Q: What does HSE06 ΔSCF on r2SCAN geometries give for the O atom (of those within 4 Å) whose 1s level changes most at interstitial H (charge -1) in amorphous InGaZnO$_{4}$ (remark: not checked against measurements; a learned potential made the glass; some sites aren't minima in HSE06; some sites include a lasting rearrangement of the glass; most sites probably have a lower form)?
A: The scatter (1σ) of the core-level O 1s binding-energy shift (over 66 sites) is 0.46 eV.

Task: estimate the HSE06 ΔSCF on r2SCAN geometries result for a hydroxyl's O at interstitial H (charge -1; with two electrons trapped on metals) in amorphous Ga2O3 (remark: a learned potential made the glass; some sites may ionize in a larger cell; most sites include a lasting rearrangement of the glass).
Answer: scatter (1σ) of the core-level O 1s binding-energy shift (over 34 sites) 0.55 eV